{"compound": "InTi3N3", "space_group": "Pmmn, orthorhombic", "method": "DFT (r2SCAN)", "formation enthalpy [eV/atom]": -1.6}
{"compound": "Ba3IrO6", "space_group": "I4/m, tetragonal", "method": "DFT (r2SCAN)", "formation enthalpy [eV/atom]": -2.2}
{"compound": "FePt2Cr2Te4", "space_group": "P3m1, trigonal", "method": "DFT (r2SCAN)", "remark": "the magnetic order is undecided", "magnetic moment [μB per atom]": 0.3}
{"compound": "MgZrSnO4", "space_group": "P2_1/c, monoclinic", "method": "r2SCAN+rVV10", "crystallographic density D_x [g/cm³]": 5.24, "energy relative to competing phases [meV/atom]": 90, "crystal binding energy relative to isolated atoms [eV/atom]": 6.06}
{"compound": "K2Na4PI3", "space_group": "P-3m1, trigonal", "system": "(0001) face", "method": "DFT (r2SCAN)", "surface energy per unit area [J/m2]": 0.3}
{"compound": "WP2Se7", "space_group": "P21", "method": "r2SCAN+rVV10", "atomic volume [A^3/atom]": 28}
{"compound": "MnCo", "space_group": "Imma, orthorhombic", "system": "(001) face", "method": "DFT (r2SCAN)", "work function [eV]": 4.2}
{"compound": "In2SiS5", "space_group": "P-1, triclinic", "method": "r2SCAN+rVV10", "atomic volume [A^3/atom]": 22}
{"compound": "CuMgMnPtSe4", "space_group": "P-3m1", "method": "r2SCAN+rVV10", "remark": "the magnetic order is undecided", "highest magnetic moment on any atom [Bohr magnetons]": 4.40, "J_s [T]": 0.07, "magnitude of the spin polarization at the Fermi level [%]": 15, "lowest energy among non-FM spin configurations, referenced to FM [meV per magnetic atom]": -125}
{"compound": "FePd5As", "space_group": "P4/mmm, tetragonal", "method": "DFT (r2SCAN)", "B_0 [GPa]": 172}
{"compound": "Mn2Au3Sb3", "space_group": "C2/m, monoclinic", "method": "r2SCAN+rVV10", "crystallographic density D_x [g/cm³]": 10.54, "energy relative to competing phases [meV/atom]": 76, "crystal binding energy relative to isolated atoms [eV/atom]": 3.47, "density of states at the Fermi level [per eV per atom]": 0.36}
{"compound": "Mo5O12", "space_group": "Pbcn, orthorhombic", "method": "hybrid DFT (HSE06)", "calculated electronic band gap [eV]": 2.1}
{"compound": "Ti4Ta7Mn", "space_group": "P4/mmm, tetragonal", "method": "DFT (PBEsol)", "highest magnetic moment on any atom [Bohr magnetons]": 1.41, "J_s [T]": 0.00, "magnitude of the spin polarization at the Fermi level [%]": 0.00, "lowest energy among non-FM spin configurations, referenced to FM [meV per magnetic atom]": -15}
{"compound": "MnFeF6", "space_group": "P21/c", "method": "r2SCAN+U", "crystallographic density D_x [g/cm³]": 3.67, "energy relative to competing phases [meV/atom]": 3}
{"compound": "LiFe2Mo3N6", "space_group": "Cmcm, orthorhombic", "method": "DFT (PBEsol)", "crystallographic density D_x [g/cm³]": 7.36, "energy relative to competing phases [meV/atom]": 90, "density of states at the Fermi level [per eV per atom]": 0.14}
{"compound": "Zr3N4", "space_group": "P6_3/m, hexagonal", "measured": "Zr3N4 (cubic (c-Zr3N4), I-43d): density = 7.15 g/cm³", "method": "DFT (r2SCAN)", "crystallographic density D_x [g/cm³]": 4.59, "crystal binding energy relative to isolated atoms [eV/atom]": 6.82}